Simulation summary

Q: What does PBEsol give for interstitial F at the ⟨100⟩ edge dislocation in Mo [Im-3m] (Burgers vector ⟨100⟩, line along ⟨011⟩, glide plane (011), one defect per 8.9 Å of line)?
A: The distance from F to its nearest atom (at the core) is 2.16 Å, the Löwdin charge of F (at the core) is -0.41 e, the distance of its best site from the core's centre is 1.8 Å and the excess Voronoi volume of its best site in the clean core is 13.5 %.

Q: What does PBEsol give for F on an interstitial site at the 1/2⟨111⟩ dislocation of screw character in W [Im3̄m, No. 229] (Burgers vector b = 1/2⟨111⟩, ξ = ⟨111⟩, linear defect density of 1 per 8.2 Å)?
A: The distance from F to its nearest atom (at the core) is 2.11 Å, the Löwdin charge of F (at the core) is -0.32 e, the distance of its best site from the core's centre is 1.5 Å and the excess Voronoi volume of its best site in the clean core is 2.8 %.